Simulation summary

Calculations on MnFeSn in Pnma, No. 62 with LDA yield a D(E) averaged from about 0.4 eV below to about 0.4 eV above EF of 0.920 states/eV per atom, a spin polarisation of the electronic states near the Fermi level of -35.76 % and a maximum local spin moment of 2.529 μB.
With OFR2, we obtain for MoWPt4Si6 in Pm, No. 6 ((001) biaxial strain, ε = -2%) a D(E) averaged from about 0.4 eV below to about 0.4 eV above EF of 0.217 states/eV per atom.
With LDA, we obtain for ZrNbC in P-3m1, No. 164 (under 2.5 GPa) a D(E) averaged from about 0.4 eV below to about 0.4 eV above EF of 0.751 states/eV per atom.
With PBEsol, we obtain for Fe4N3 in I4/mmm, No. 139 (FM state) a D(E) averaged from about 0.4 eV below to about 0.4 eV above EF of 1.045 states/eV per atom, a spin polarisation of the electronic states near the Fermi level of -41.20 % and a maximum local spin moment of 1.868 μB.
Calculations on La2BiTe in Cmme, No. 67 with HSE06 yield a D(E) averaged from about 0.4 eV below to about 0.4 eV above EF of 0.409 states/eV per atom.
With HSEsol+SOC, we obtain for ordered Ta0.5Nb0.5B2 in Pmmm, No. 47 (remark: doubtful) a D(E) averaged from about 0.4 eV below to about 0.4 eV above EF of 0.270 states/eV per atom.
Calculations on In3TiSn2O6 in C2/m, No. 12 with HSE06 yield a D(E) averaged from about 0.4 eV below to about 0.4 eV above EF of 0.098 states/eV per atom.
Calculations on Ir3Fe3Pd in Cmcm, No. 63 with PBEsol yield a D(E) averaged from about 0.4 eV below to about 0.4 eV above EF of 1.167 states/eV per atom and a maximum local spin moment of 2.544 μB.
Calculations on Rh4Ni3PtGe4 in P-43m, No. 215 with HSE06 yield a D(E) averaged from about 0.4 eV below to about 0.4 eV above EF of 0.348 states/eV per atom.
Calculations on LaNi2O4 in I41/a, No. 88 with HSE06 yield a D(E) averaged from about 0.4 eV below to about 0.4 eV above EF of 0.081 states/eV per atom, a spin polarisation of the electronic states near the Fermi level of -100 % and a maximum local spin moment of 0.516 μB.
With PBEsol, we obtain for WPO4 in Cmcm, No. 63 (under 15 GPa) (remark: doubtful: a missing or small moment may come from starting with too little spin, or none) a D(E) averaged from about 0.4 eV below to about 0.4 eV above EF of 0.505 states/eV per atom.
Calculations on triclinic CuWO4 (uniaxially strained by +3% along [001]) with r2SCAN yield a D(E) averaged from about 0.4 eV below to about 0.4 eV above EF of 0.335 states/eV per atom, an energy difference ΔE with respect to the unstrained lattice of 2.247 meV per atom and a uniaxial normal stress (compression negative) of 2.387 GPa.